Calculated properties

TiV2NbO8 (Cmm2) was studied in DFT (LDA) (remark: doubtful: it includes the strain energy of another functional's geometry), where its ΔHf equals -3.00 eV per atom.
A 2D sheet of ordered ReSe1.5S0.5 was studied in revPBE (remark: doubtful: it includes the strain energy of another functional's geometry), where its ΔHf equals -0.21 eV per atom.
TiReS2Se2 (P-6m2) was studied in PBE+D3(BJ), where its ΔHf equals -0.74 eV per atom.
Within DFT-PBE, ScAlP2 (P3m1) is found to have a ΔHf of -0.75 eV per atom.
Within PBE+U, DyCr4Zn3O12 (Im-3) is found to have a ΔHf of -2.17 eV per atom.
Al2Cu (Immm) was studied in MACE-MPA-0 (machine-learned potential), where its ΔHf equals -0.06 eV per atom. Experimentally, Al2Cu (I4/mcm) has a formation enthalpy of -9.75 kcal/mol (298 K).
ordered Ta0.25Nb0.75P (Pmm2) was studied in PET-OMAD-S (machine-learned potential), where its ΔHf equals -1.08 eV per atom.
Lu2In3Sn3 (Pmm2) was studied in DFT (LDA) (remark: doubtful: it includes the strain energy of another functional's geometry), where its ΔHf equals -0.39 eV per atom.
MnPtAgAl (F-43m) was studied in r²SCAN+rVV10 (remark: doubtful: it includes the strain energy of another functional's geometry), where its ΔHf equals -0.52 eV per atom.
half-Heusler TaFeSb was studied in PET-OMat-S (machine-learned potential), where its ΔHf equals -0.28 eV per atom.
Within PET-OMAD-S (machine-learned potential), Ca3P2As4I4 (P3m1) (remark: doubtful: it relaxed to a cell whose proportions differ from the given one's by over 8%) is found to have a ΔHf of -0.30 eV per atom.
Within rev-vdW-DF2, ZrPtSe4 (P2/m) is found to have a ΔHf of -0.78 eV per atom.
Within PBE+D2, CoAg2 (P-3m1) (remark: not the ground state; doubtful: it includes the strain energy of another functional's geometry) is found to have a ΔHf of 0.37 eV per atom.
Within DFT (LDA), Ba2HgH6 (I4/mmm) is found to have a ΔHf of -0.59 eV per atom.
SrGa3 (Pm-3m) was studied in DFT-PBEsol, where its ΔHf equals -0.21 eV per atom.
CsPbClBr2 (P4/mmm) was studied in PBE+D3, where its ΔHf equals -1.75 eV per atom.
Within DFT (LDA), PtNiSi2 (Pmn21) (remark: doubtful: it includes the strain energy of another functional's geometry) is found to have a ΔHf of -0.63 eV per atom.
ZrSiC2 (P63mc) was studied in DFT (LDA), where its ΔHf equals 0.01 eV per atom.
NbSiO4 (P2) was studied in DFT-r2SCAN, where its ΔHf equals -2.68 eV per atom.
Within PBE+U, LiCdMnF6 (C2/c) is found to have a ΔHf of -2.79 eV per atom.
Within DFT (LDA), Zr3MoN4 (Cmmm) (remark: doubtful: it includes the strain energy of another functional's geometry) is found to have a ΔHf of -1.79 eV per atom.
Within MACE-MPA-0 (machine-learned potential), EuTlSSe (R3m) is found to have a ΔHf of -1.20 eV per atom.
In8P3NAs4 (R3m) was studied in revPBE, where its ΔHf equals -0.14 eV per atom.
ordered CdS0.5Te0.25Se0.25 (P4mm) was studied in DFT (LDA), where its ΔHf equals -0.42 eV per atom.
Within DFT-r2SCAN, ordered CdS0.5Se0.5 (Cm) is found to have a ΔHf of -0.77 eV per atom.
Within MACE-MPA-0 (machine-learned potential), Al2B2N3As (Amm2) is found to have a ΔHf of -0.46 eV per atom.
Hf2Sn3O10 (R-3m) was studied in r²SCAN+rVV10 (remark: doubtful: it includes the strain energy of another functional's geometry), where its ΔHf equals -2.58 eV per atom.
Within SevenNet-l3i5+D3(BJ) (machine-learned potential), ordered Cd0.5Zn0.5Se (P3m1) is found to have a ΔHf of -0.58 eV per atom.
Within RPBE, MnFePtNi (Pmm2) (remark: doubtful: it includes the strain energy of another functional's geometry) is found to have a ΔHf of -0.19 eV per atom.
InAl3O6 (R3) was studied in PBE+D3 (remark: doubtful: it includes the strain energy of another functional's geometry), where its ΔHf equals -2.67 eV per atom.
Within DFT-PBEsol, BaAl2HfO6 (I-42m) is found to have a ΔHf of -3.00 eV per atom.
ordered Zr0.5Ti0.5Si (Cmmm) was studied in DFT-PBE, where its ΔHf equals -0.51 eV per atom.